r2SCAN meta-GGA gives RuRh2PtGa4 in R-3m a Ru 4d PDOS per atom integrated over occupied states of 7.6, a ruthenium 4d band centre (filled states only, Fermi level at zero) of -2.76 eV, a Rh 4d PDOS per atom integrated over occupied states of 8.4, a rhodium 4d band centre (filled states only, Fermi level at zero) of -3.28 eV, a Pt 5d PDOS per atom integrated over occupied states of 9.0 and a platinum 5d band centre (filled states only, Fermi level at zero) of -4.57 eV.